DFT results

ZrO₂(1̄11) (monoclinic, clean surface), surface O atom (bonded to 3 Zr, and to Hf of the adsorbate; 0.4 Å below the adsorbate-free surface's top heavy atom) beside intact adsorbed HfCl4, adsorption density 0.75 nm⁻²
functional: r2SCAN+rVV10
remark: partly dissociated, with a bond stretched by over 18%
minimum bond distance r_min(O–Zr): 2.12 Å
length of the longest oxygen–zirconium bond: 2.57 Å
length of the O-Hf bond to the adsorbed species: 2.10 Å